DFT results

crystal & case & functional & remark & ²⁹Si a$_{iso}$ [MHz] & anisotropic HF interaction constant b for ²⁹Si (defined by A∥ = a + 2b) [MHz] \\
\hline
diamond cubic silicon & Te-vacancy complex ($\mathrm{V_{Si}}$–$\mathrm{Te_{Si}}$), charge +1, spin 1/2, about Cs symmetry, nucleus: Si with 4 Si at 2.35 to 2.36 Å, 3.83 Å from the atom with the most spin, mean of 2 alike & DD-PBE0 on HSE06 geometries & the isotropic part lacks core polarization & -24.7 & -4.95 \\